Calculated properties

When Ba2Nb5O9 (P4/mmm) is calculated with DFT-r2SCAN, the average linear coefficient of thermal expansion (CTE) at 100 K is 3.5 ppm/K, the average linear coefficient of thermal expansion (CTE) at 200 K is 5.9 ppm/K, the average linear coefficient of thermal expansion (CTE) at 300 K is 7.2 ppm/K, the average linear coefficient of thermal expansion (CTE) at 400 K is 7.8 ppm/K, the average linear coefficient of thermal expansion (CTE) at 500 K is 8.1 ppm/K and the average linear coefficient of thermal expansion (CTE) at 700 K is 8.4 ppm/K. We ran r2SCAN+U on Co3V2O8 (Cmc21) and found that its average linear coefficient of thermal expansion (CTE) at 1000 K is 9.5 ppm/K and its average linear coefficient of thermal expansion (CTE) at 1300 K is 9.6 ppm/K. We ran r2SCAN+rVV10 on AgCd2InS4 (I-42m) and found that its average linear coefficient of thermal expansion (CTE) at 200 K is 2.1 ppm/K, its average linear coefficient of thermal expansion (CTE) at 300 K is 3.1 ppm/K, its average linear coefficient of thermal expansion (CTE) at 400 K is 3.5 ppm/K, its average linear coefficient of thermal expansion (CTE) at 500 K is 3.7 ppm/K, its average linear coefficient of thermal expansion (CTE) at 700 K is 3.9 ppm/K and its average linear coefficient of thermal expansion (CTE) at 1000 K is 4.0 ppm/K. When triclinic hafnium titanate (HfTiO4) (P-1, no. 2) is calculated with DFT-r2SCAN, the average linear coefficient of thermal expansion (CTE) at 100 K is 1.7 ppm/K, the average linear coefficient of thermal expansion (CTE) at 200 K is 3.9 ppm/K, the average linear coefficient of thermal expansion (CTE) at 300 K is 5.2 ppm/K, the average linear coefficient of thermal expansion (CTE) at 400 K is 5.8 ppm/K, the average linear coefficient of thermal expansion (CTE) at 500 K is 6.2 ppm/K and the average linear coefficient of thermal expansion (CTE) at 700 K is 6.6 ppm/K. When WCoP2 (P63/mmc) is calculated with DFT-r2SCAN, the average linear coefficient of thermal expansion (CTE) at 1000 K is 7.7 ppm/K and the average linear coefficient of thermal expansion (CTE) at 1300 K is 7.8 ppm/K. We ran DFT-r2SCAN on high-pressure clinoenstatite (MgSiO3) (C2/c) and found that its average linear coefficient of thermal expansion (CTE) at 100 K is 4.0 ppm/K, its average linear coefficient of thermal expansion (CTE) at 200 K is 8.0 ppm/K, its average linear coefficient of thermal expansion (CTE) at 300 K is 9.8 ppm/K, its average linear coefficient of thermal expansion (CTE) at 400 K is 10.7 ppm/K, its average linear coefficient of thermal expansion (CTE) at 500 K is 11.3 ppm/K and its average linear coefficient of thermal expansion (CTE) at 700 K is 11.9 ppm/K. When MgSiO3 (phase not stated) is measured, the linear thermal expansion coefficient is 7.8 10⁻⁶/K (ceramic). When MnCu3 (Pm-3m) is calculated with DFT-r2SCAN, the average linear coefficient of thermal expansion (CTE) at 1000 K is 16.6 ppm/K. We ran DFT-r2SCAN on β-plumbic oxide and found that its average linear coefficient of thermal expansion (CTE) at 1000 K is 6.2 ppm/K and its average linear coefficient of thermal expansion (CTE) at 1300 K is 6.4 ppm/K. We ran DFT-r2SCAN on C14 ScRu2 and found that its average linear coefficient of thermal expansion (CTE) at 1000 K is 8.6 ppm/K. We ran DFT-r2SCAN on tetragonal Zr8C4O (P-4m2, no. 115) and found that its average linear coefficient of thermal expansion (CTE) at 1000 K is 7.5 ppm/K and its average linear coefficient of thermal expansion (CTE) at 1300 K is 7.6 ppm/K. When β-Cu2V2O7 (C2/c) is calculated with DFT-r2SCAN, the average linear coefficient of thermal expansion (CTE) at 1300 K is 3.9 ppm/K. When CuAu-ordered copper indium disulfide (P-4m2, no. 115) is calculated with DFT-r2SCAN, the average linear coefficient of thermal expansion (CTE) at 100 K is 4.0 ppm/K, the average linear coefficient of thermal expansion (CTE) at 200 K is 7.8 ppm/K, the average linear coefficient of thermal expansion (CTE) at 300 K is 9.0 ppm/K, the average linear coefficient of thermal expansion (CTE) at 400 K is 9.5 ppm/K, the average linear coefficient of thermal expansion (CTE) at 500 K is 9.7 ppm/K and the average linear coefficient of thermal expansion (CTE) at 700 K is 9.9 ppm/K.